Task: estimate the TASK result for C on O's site near the interface of amorphous SiO2 on amorphous InGaZnO4 (model 2) (z = 1.7 Å into amorphous SiO2, with z = 0 at interface 1) (remark: one site in one model; a metastable level in HSE06; includes a wider rearrangement of the stack; the same calculation in HSE06 missed its lab check).
Answer: (+2/+1) charge transition level above the a-InGaZnO4 VBM 1.00 eV